Computed values

hydroxylated (101) face of α-cristobalite SiO2 with 4.9 OH nm⁻² present as single silanols, band of the O-H stretch of OH bonded to Si (one mode per cell) at the reacting site before the step Hf-O-H* + TiCl4 → Hf-O-TiCl3* + HCl (earlier: HfCl4 binds at O-H and loses Cl as HCl, then H2O replaces the grafted group's Cl with OH, releasing HCl (three times)), computational cell 1.6 nm² in area by DFT (PBEsol) → mean length of the stretching bonds 0.975 Å